Calculated properties

We ran r2SCAN+rVV10 on a C atom (bonded to N and 2 C; C-N 1.37 Å, C-C 1.40 to 1.41 Å) of intact adsorbed benzotriazole on hydroxylated monoclinic ZrO₂(1̄11) surface (4.5 bridging OH/nm²) (at a coverage of 0.75/nm²) (remark: at best metastable, as a reacted form is lower; a bond of the surface opens) and found that its height relative to the topmost heavy atom of the surface before adsorption is 3.2 Å.